Calculated properties

Task: estimate the DFT (r2SCAN) result for Ru3W (Imm2, no. 44) (uniaxial strain ∥ [001]: -4.5%, transverse dimensions constant).
Answer: mean distance to the nearest neighbour 2.642 Å, shortest distance from Ru to its first shell of neighbours 2.639 Å and longest distance from Ru to its first shell of neighbours 2.747 Å

Q: What does DFT-PBEsol give for MnFe5PtCo (Amm2)?
A: The density is 10.33 g/cm³, the mean distance to the nearest neighbour is 2.440 Å, the lattice constant a is 2.841 Å, the lattice constant b is 8.171 Å, the lattice constant c is 8.148 Å and the mean distance from the Co site to its 14 nearest neighbours is 2.607 Å.

Task: estimate the HSE06+D3(BJ) result for Nb2S8TaW (P3m1, no. 156).
Answer: volume 17.9 Å³ per atom

Q: What does DFT (r2SCAN) give for Ba2MnNbO6 (Fm-3m) (no spin)?
A: The density of states within about 0.4 eV of the Fermi level is 0.619 states/eV per atom and the energy relative to the ferromagnetic start is 1973 meV per Mn atom.